First-principles data

crystal & symmetry & theory & result \\
\hline
orthorhombic CuAuGeSe$_3$ & Iba2 & r2SCAN+rVV10 & energy of formation -0.20 eV per atom \\
cubic Mn$_2$NbSi & Fm-3m & PBEsol+DMFT at 600 K with a fixed double counting & magnetic ions' share of the states at the poorer edge of the gap by DMFT, taken as 0 if there is no gap or a wide band sets it 0.00 % \\
Na₄CaSI₄ & I4/mmm, #139 & HSE06 & calculated band gap 4.26 eV \\
rhombohedral Ca$_3$ZrGe$_3$TeO$_{14}$ & R-3m & r²SCAN & density 5.29 g/cm³; cohesive energy 5.44 eV/atom \\